Computed values

We ran DFT-r2SCAN on an O atom (bonded to 3 In and 2 Zn; to 2 In and 2 Zn without the defect; 3.41 Å from the defect) at an O vacancy holding one H (charge +1; as H on metal; the missing O was bonded to 4 In; nearest metals In at 2.1 Å, In at 2.2 Å, In at 2.2 Å, In at 2.4 Å and Zn at 3.5 Å) in amorphous indium zinc oxide with an atomic In:Zn ratio of 1:1 (remark: such values missed their lab check; a learned potential made the glass) and found that its ¹⁷O quadrupole coupling C_Q (eQV_zz/h) is -2.20 MHz and its electric-field-gradient (EFG) asymmetry η is 0.74.